Calculated properties

When an O atom (bonded to 2 In and 1 Ga; 3.75 Å from the defect) at interstitial H (charge -1; as H on metal; nearest metals Zn at 1.6 Å, Zn at 1.7 Å, Zn at 3.0 Å, Ga at 3.1 Å and Zn at 3.2 Å) in amorphous InGaZnO4 is calculated with r²SCAN (remark: such values missed their lab check; a learned potential made the glass; usually not the lowest form at this charge), the quadrupole coupling C_Q of ¹⁷O is 3.95 MHz and the field-gradient asymmetry η is 0.74.